Computed values

compound; symmetry; method; remark; Debye characteristic temperature from elastic data [K]
InCo2B2; Cmmm; PET-OMat-S (machine-learned potential); -; 376.9
RhLiAg2H6; P-3m1; PBEsol; -; 200.9
In5As2Sb3; Imm2; PET-OMat-S (machine-learned potential); -; 202.4
AuIr2Ti; P4/mmm; PBEsol; -; 379.8
Zn5MgS5Se; Cm; PBEsol; -; 330.5
Zn2Mg2BeTe5; R3m; PBEsol; -; 208.6
Ga4PN2Sb; Pm; PBEsol; doubtful: it relaxed to a cell whose proportions differ from the given one's by over 8%; 378.5
Nb2PbSrO8; C2/m; HSE12s; -; 300.6